{"compound": "Ba₄(Se₂)(SeH)₂F₄", "space_group": "No. 139", "method": "DFT-HSE06", "computed energy gap [eV]": 2.57}
{"compound": "RbPtAuS₂", "space_group": "No. 12", "method": "DFT-HSE06", "computed energy gap [eV]": 2.59}
{"compound": "anatase TiO₂", "space_group": "No. 141", "method": "DD-r²SCANH", "computed energy gap [eV]": 3.99, "expt.": "band gap 3.2 eV (anatase, bulk)"}
{"compound": "CuTe2Cl", "space_group": "P21/c", "method": "DFT-HSE06", "computed energy gap [eV]": 1.19, "expt.": "optical gap 1.2 eV (single crystal, 298 K, spectral reflectance)"}